First-principles data

| crystal | system | theory | remark | result |
|---|---|---|---|---|
| α-cristobalite SiO2(101) surface with 4.9 single silanol groups per nm² | gain peak (mostly the B-O stretch of O bonded to B and Si) in the infrared difference spectrum (after less before, reacting groups only, field normal to the surface, 20 cm-1 line width) of the step O-SiMe3* + BCl3 → O-BCl2* + SiMe3Cl (earlier: SiMe3(NMe2) binds at O-H and loses NMe2 as HNMe2), simulation cell of 1.6 nm² | r2SCAN+rVV10 | such values missed their lab check in r2SCAN+rVV10; the product may have lower forms | ν̃_harm 1424 cm-1 |
| hydroxylated monoclinic HfO2(001), with 7.6 bridging OH per nm² | band of the bend of OH bonded to two Hf (the 3rd highest in wavenumber of 3 such; 4 modes per cell), 1.1 nm² cell | r2SCAN+rVV10 | such values missed their lab check in r2SCAN+rVV10; less sure, as it couples to atoms that were held | intensity-weighted mean harmonic frequency 629 cm-1 |
| a-InGaZnO4 terminated by OH at an areal density of 6.9 nm⁻² | band of the O-H stretch of weakly hydrogen-bonded OH bonded to Ga and In (one mode per cell) at the reacting site before the step O-H* + O-SiH3* → (O)2SiH2* + H2 (earlier: SiH3(NiPr2) binds at O-H and loses NiPr2 as HNiPr2), simulation cell of 1.2 nm² | r2SCAN+rVV10 | such values missed their lab check in r2SCAN+rVV10; one small patch, and a learned potential made the glass | ν̃_harm 3672 cm-1; harmonic frequency with H replaced by D 2674 cm-1 |
| GaN | (Ca_Ga–P_N) defect complex, charge 0, C3v symmetry, local vibrational mode: the 2nd highest of 2, mainly a stretch of Ca-P, in a phonon gap | PBEsol at r2SCAN's lattice | its lab check passed, but had no case like this | ν_harm 377 cm-1 |